First-principles data

At the PET-OMAD-S (machine-learned potential) level, Ca3Lu2Rh6Y (space group No. 65) shows a bulk modulus of 88 GPa. At the PET-MAD-S 1.6 (machine-learned potential) level, Al8La3Sr (space group No. 156) shows a bulk modulus of 52 GPa.